DFT results

Ag2BaSe2SnTe2 in Fmm2, no. 42 was studied in DFT-HSE06, where its formation energy equals -0.76 eV per atom.
Co3Ni in I4/mmm, no. 139 was studied in DFT-PBEsol, where its formation energy equals 0.00 eV per atom.
F4MnZn in P-1, no. 2 was studied in DFT-r2SCAN (remark: not the ground state), where its formation energy equals -2.74 eV per atom.
Au4PtY in F-43m, no. 216 was studied in rSCAN (remark: doubtful: it includes the strain energy of another functional's geometry), where its formation energy equals -0.44 eV per atom.
Within RPA@r2SCAN, LaNiO3 in R-3c is found to have a formation energy of -2.36 eV per atom.
Within DFT-PBEsol, AlGa2In3P3Sb3 in P31m, no. 157 is found to have a formation energy of -0.16 eV per atom.
Within DFT (LDA), YLuCl2Br4 in C2 (remark: doubtful: it includes the strain energy of another functional's geometry) is found to have a formation energy of -2.26 eV per atom.
AgKO2 in Pmmm, no. 47 was studied in PBEsol+D3(BJ) (remark: doubtful: it includes the strain energy of another functional's geometry), where its formation energy equals -0.75 eV per atom.
As4Hf3Rh4Ti in Pm, no. 6 was studied in PET-OMat-S (machine-learned potential), where its formation energy equals -0.92 eV per atom.
Within BLYP, SrMgAg2In2 in P-3m1 (remark: doubtful: it includes the strain energy of another functional's geometry) is found to have a formation energy of -0.29 eV per atom.
Within DFT (LDA), PbCdSe2 in P3m1 (remark: doubtful: it includes the strain energy of another functional's geometry) is found to have a formation energy of -0.34 eV per atom.
Within DFT (LDA), NaNCO in Cm (remark: doubtful: it includes the strain energy of another functional's geometry) is found to have a formation energy of -1.05 eV per atom.